yttrium carbide (YC8) (#191) by r2SCAN+rVV10 => formation energy per atom -0.1 eV/atom
La2RuSe (P4/mmm) by HSE => DOS within ~0.2 eV of EF 0.308 states/eV per atom, Hill-averaged shear modulus GH 31.19 GPa, VRH Young's modulus 81.37 GPa, C11 90.78 GPa, C12 69.84 GPa, C13 33.93 GPa
monoclinic Ga2Se3, +3% biaxial strain parallel to (010) by DD-RSH-CAM => computed min. direct gap 2.270 eV; vs lab value: unstrained Ga2Se3 (β, Cc): band gap = 1.98 eV (300 K, electrical)
Co-Ag-Cu compound CoAgCu3 (#160) by MACE-MPA-0 (machine-learned potential) => C44 39.29 GPa, isotropic Poisson ratio (VRH) 0.337, speed of sound (longitudinal, polycrystalline) 4.607 km/s, transverse sound velocity vt of the polycrystalline aggregate 2.285 km/s, elastic Debye temperature θD 323.3 K
B2 CoFe (Pm-3m) by r²SCAN => DOS within ~0.2 eV of EF 0.341 states/eV per atom, average Fermi velocity 6.675 10⁵ m/s, spin polarization near EF -24.78 %, maximum spin magnetic moment on a single atom 3.103 Bohr magnetons; vs lab value: ordered moment = 2.9 μB (for Fe, ordered alloy, neutron diffraction and magnetometer)
alpha-cristobalite GeO2 (#92), +3% biaxial strain parallel to (110) by r2SCAN+D3(BJ)-ATM => elastic strain energy 3.573 meV atom⁻¹, mean in-plane stress σ∥ (positive = tensile) 1.310 GPa
Sr-Cu-Ga compound SrCuGa (#129) by MACE-MPA-0 (machine-learned potential) => formation energy per atom -0.3 eV/atom
Mg-Co-Sn compound Mg2CoSn (#194), +1% uniaxial deformation along [11-20] by HSE => mean atomic volume 18 A^3/atom
magnesium cadmium selenide (MgCdSe2) (#115), -0.75% biaxial strain parallel to (100) by r²SCAN => elastic strain energy 0.748 meV atom⁻¹, mean in-plane stress σ∥ (positive = tensile) -0.580 GPa
CoPt2Pd2 (I4mm) by HSE => net spin moment 0.7 μB/atom
WNb3Si3Ge (#6) by DFT-LDA => formation energy per atom -0.3 eV/atom
Cd3In3Bi3SeS2 (#8) by r²SCAN => density ρ 6.184 g/cm3, mean distance to the closest neighbouring atom 2.671 angstrom, a 7.855 angstrom, unit cell dimension b 13.61 angstrom, c lattice constant 7.749 angstrom, conventional unit cell angle β 109.7 °
cesium tin chloride (CsSnCl3) (#62) by r²SCAN => formation energy per atom -1.6 eV/atom
lanthanum cadmium oxide (La2CdO2) (#69) by vdW-DF2 => mean atomic volume 25 A^3/atom
MgSc2GeO6 (#164), -0.8% biaxial strain parallel to (0001) by LDA+SOC => elastic strain energy 0.899 meV atom⁻¹, mean in-plane stress σ∥ (positive = tensile) -1.606 GPa
In2Al4P3As3 (P3m1), -2% biaxial strain in the (0001) plane by PET-OMAD-S (machine-learned potential) (remark: without LO-TO splitting) => highest phonon wavenumber at q = 0 (without LO–TO splitting) 449 cm-1